First-principles data

formula & space group & case & functional & remark & result \\
\hline
AlGaScN$_3$ & I4mm, No. 107 & under uniaxial strain of -1.5% in the [110] direction & DFT (PBE) & - & reciprocal of the direction-averaged inverse hole effective mass 0.319 m_e; energy difference ΔE with respect to the unstrained lattice 1.952 meV/atom; uniaxial stress σ (positive in tension) -4.130 GPa \\
Nb$_2$AlScO$_8$ & C222, No. 21 & biaxially strained by +3.6% in the (010) plane & optB88-vdW & doubtful & reciprocal of the direction-averaged inverse hole effective mass 1.739 m_e \\
sodium zinc orthosilicate (Na$_2$ZnSiO$_4$) & Pc, No. 7 & biaxially strained by -2.4% in the (001) plane & revPBE & doubtful & reciprocal of the direction-averaged inverse hole effective mass 2.721 m_e \\
HfZrO4 & R-3m & at 4.5 GPa & AM05 & - & reciprocal of the direction-averaged inverse hole effective mass 0.700 m_e \\